Simulation summary

Within r²SCAN+rVV10, the band of the C-C stretch of CH3 bonded to C (2 modes per cell) at the reacting site after the step ZnEt2 → ZnEt* + Et* on clean Mo(110) (supercell cross-section 1.1 nm²) (remark: such values missed their lab check in r2SCAN+rVV10; the product may have lower forms) is found to have a ν̃_harm of the band's lowest-wavenumber component of 970 1/cm and a highest harmonic frequency in the band of 1003 1/cm.

Within r²SCAN+rVV10, the band of the bend of CH bonded to two C and Ru (mixed with the C-C stretch of CH bonded to two C and Ru; the 5th highest in wavenumber of 7 such; 7 modes per cell) at the reacting site after the step RuCp2 → C10H9Ru* + H* (RuCp2 dissociates at a C-H bond of a ring) on iridium(111) carrying a quarter monolayer of oxygen in fcc hollows, (2×2) (supercell cross-section 1.0 nm²) (remark: such values missed their lab check in r2SCAN+rVV10; the product may have lower forms) is found to have a ν̃_harm of the band's lowest-wavenumber component of 1006 1/cm and a highest harmonic frequency in the band of 1079 1/cm.

Within r²SCAN+rVV10, the band of the rock of CH3 bonded to Ru and Si (mixed with the rock of CH3 bonded to Si; the 3rd highest in wavenumber of 3 such; 3 modes per cell) at the reacting site after the step SiHMe3 → SiMe3* + H* on bare Ru(0001) (1.0 nm² cell) (remark: such values missed their lab check in r2SCAN+rVV10; the product may have lower forms) is found to have a ν̃_harm of the band's lowest-wavenumber component of 673 1/cm and a highest harmonic frequency in the band of 712 1/cm.

Within r²SCAN+rVV10, the band of the rock of CH3 bonded to C (2 modes per cell) at the reacting site after the step O-H* + SiMe3(NEt2) → O-SiMe2(NEt2)* + CH4 on amorphous SiO2 with 4.1 OH per nm² (1.5 nm² cell) (remark: such values missed their lab check in r2SCAN+rVV10; one small patch, and a learned potential made the glass; the product may have lower forms) is found to have a ν̃_harm of the band's lowest-wavenumber component of 1104 1/cm and a highest harmonic frequency in the band of 1113 1/cm.